Si-doped wurtzite ZnO with Si on 4.17% of cation sites and charge-compensating vacancies on 4.17% of cation sites, stress-free, one Zn44Si2O48 SQS, most favourable unconstrained ferroelectric reversal path identified in a cell of 48 f.u. | r2SCAN+rVV10 (remark: not checked against measurements) | switching barrier 41.1 meV per formula unit
CH2OH* → HCHO* + H* on D0₂₃-ZrAl3(110), Al-terminated | r2SCAN+rVV10//rev-vdW-DF2 (remark: not checked against measurements) | reaction energy (each species adsorbed separately) -0.26 eV
amorphous Ga-Zn oxide (Ga:Zn = 1:1), O atom (bonded to 2 Ga and 1 Zn at 1.82 to 2.03 Å), defect-free, quenched sample 7 | HSE06 on r2SCAN geometries (remark: such values missed their lab check; a learned potential made the glass) | quadrupole coupling C_Q of ¹⁷O 5.93 MHz
MgZn7Se8 in F-43m, antimony-on-magnesium substitution, atomically ordered alloy | r2SCAN with HSE06 band edges (remark: the host's gap may be too narrow) | transition level above valence band (+2/+1) 0.52 eV | transition level below conduction band (+2/+1) 1.98 eV | transition level above valence band (+1/0) 2.00 eV | transition level below conduction band (+1/0) 0.49 eV